Calculated properties

DFT-r2SCAN predicts that CoNi12Ga3 (space group P4/mmm) has a ρ of 9.201 g/cm³, a mean nearest-neighbour distance of 2.480 Å, a lattice parameter along the a axis of 3.523 Å, a c-axis length of 14.14 Å and an average of the 12 shortest interatomic distances from the Co site of 2.471 Å.
DFT-r2SCAN predicts that SrCo3O4 (space group Cmmm) has a ρ of 5.216 g/cm³, a mean nearest-neighbour distance of 1.977 Å, a lattice parameter along the a axis of 5.437 Å, a b-axis length of 10.80 Å, a c-axis length of 3.563 Å and an average of the 4 shortest interatomic distances from the Co site of 1.897 Å.